Simulation summary

rhombohedral Ti7CN6 in No. 166, -2.4% [0001] uniaxial strain
functional: PET-OMat-S (machine-learned potential)
energy relative to the unstrained cell: 6.500 meV/atom
uniaxial stress, positive in tension: -8.947 GPa

cubic Co9S8 in No. 225, (001) plane strained biaxially by -1%
functional: PET-OMAD-S (machine-learned potential)
energy relative to the unstrained cell: 2.239 meV/atom
mean in-plane stress, positive in tension: -2.865 GPa

BaSrZr2O6 in Fm-3m, +1.6% biaxial strain in the (111) plane, other dimensions held
functional: DFT (PBEsol)
remark: doubtful
energy relative to the unstrained cell: 7.973 meV/atom

AgCuIn4 in I422, +2% uniaxial strain along [001]
functional: r2SCAN+D3(BJ)
remark: doubtful
energy relative to the unstrained cell: 1.255 meV/atom

monoclinic PtSSe in No. 12, (010) plane strained biaxially by +3%
functional: PBE+D3(BJ)
energy relative to the unstrained cell: 12.95 meV/atom
mean in-plane stress, positive in tension: 3.527 GPa

ZrO2 in P42/nmc, -3% biaxial strain in the (110) plane
functional: PET-OMat-S (machine-learned potential)
energy relative to the unstrained cell: 26.08 meV/atom
mean in-plane stress, positive in tension: -12.98 GPa

InGaPAs in R3m, +0.75% uniaxial strain along [11-20]
functional: DFT (PBE)
energy relative to the unstrained cell: 0.367 meV/atom
uniaxial stress, positive in tension: 0.667 GPa

Ti2CSi in R-3m, -1.6% biaxial strain in the (0001) plane
functional: SevenNet-l3i5 (machine-learned potential)
energy relative to the unstrained cell: 6.031 meV/atom
mean in-plane stress, positive in tension: -4.786 GPa

rhombohedral ordered AlP0.5As0.5 in No. 160, (0001) plane strained biaxially by -0.75%
functional: DFT (PBE)
energy relative to the unstrained cell: 1.367 meV/atom
mean in-plane stress, positive in tension: -1.289 GPa

rhombohedral AlMg in No. 166, +1% [1-100] uniaxial strain
functional: EAM (force field)
energy relative to the unstrained cell: 0.305 meV/atom
uniaxial stress, positive in tension: 0.506 GPa

orthorhombic ordered In0.75Ga0.25P0.25Sb0.75 in No. 25, (001) plane strained biaxially by +1.5%
functional: PBEsol+D3
energy relative to the unstrained cell: 2.929 meV/atom
mean in-plane stress, positive in tension: 0.959 GPa

cubic ordered Al0.25In0.75As in No. 215, [110]–[001] shear strain: +3%
functional: SevenNet-0 (machine-learned potential)
energy relative to the unstrained cell: 1.926 meV/atom
shear stress: 0.733 GPa

2H-WSe2 in No. 194, (0001) plane strained biaxially by +1.5%
functional: MACE-MPA-0+D3(BJ) (machine-learned potential)
energy relative to the unstrained cell: 6.059 meV/atom
mean in-plane stress, positive in tension: 3.053 GPa

PtPdTe4 in P21/c, +2.4% uniaxial strain along [001], other dimensions held
functional: DFT-LDA
energy relative to the unstrained cell: 5.936 meV/atom
uniaxial stress, positive in tension: 3.211 GPa

orthorhombic NbTaO5 in No. 31, (001) plane strained biaxially by +0.8%
functional: PET-MAD-S 1.6 (machine-learned potential)
energy relative to the unstrained cell: 1.355 meV/atom
mean in-plane stress, positive in tension: 1.894 GPa

monoclinic WP2, (100) plane strained biaxially by +2%
functional: PET-OMat-S (machine-learned potential)
energy relative to the unstrained cell: 12.38 meV/atom
mean in-plane stress, positive in tension: 6.489 GPa

HfZrTi2O8 in I-4, +1.2% biaxial strain in the (001) plane
functional: MACE-MPA-0 (machine-learned potential)
energy relative to the unstrained cell: 4.164 meV/atom
mean in-plane stress, positive in tension: 4.924 GPa

wurtzite InSb in No. 186, (11-20) plane strained biaxially by +2.4%
functional: DFT (PBE)
energy relative to the unstrained cell: 8.169 meV/atom
mean in-plane stress, positive in tension: 1.716 GPa

rhombohedral TiMg2SiO6 in No. 146, uniaxial strain ∥ [11-20]: +2.4%, transverse dimensions constant
functional: rigid-ion Morse (force field)
energy relative to the unstrained cell: 6.213 meV/atom
uniaxial stress, positive in tension: 8.391 GPa

cubic TiSrO3, +0.8% [111] uniaxial strain
functional: rigid-ion Morse (force field)
energy relative to the unstrained cell: 0.722 meV/atom
uniaxial stress, positive in tension: 2.392 GPa

orthorhombic ordered Ba0.5Sr0.5TiO3 in No. 38, (001) plane strained biaxially by +1.5%
functional: DFT (PBE)
energy relative to the unstrained cell: 5.238 meV/atom
mean in-plane stress, positive in tension: 4.474 GPa

Li8SiO6 in P63cm, +3% shear strain between [11-20] and [1-100]
functional: rigid-ion Morse (force field)
energy relative to the unstrained cell: 1.053 meV/atom
shear stress: 1.210 GPa

tetragonal ordered InP0.5As0.5 in No. 115, under biaxial strain of +2% in the (100) plane, other dimensions fixed
functional: DFT-LDA
energy relative to the unstrained cell: 9.136 meV/atom
mean in-plane stress, positive in tension: 2.758 GPa

rhombohedral Al2Cu3Co2 in No. 160, (0001) plane strained biaxially by -1%
functional: PET-OMat-S (machine-learned potential)
energy relative to the unstrained cell: 1.992 meV/atom
mean in-plane stress, positive in tension: -2.673 GPa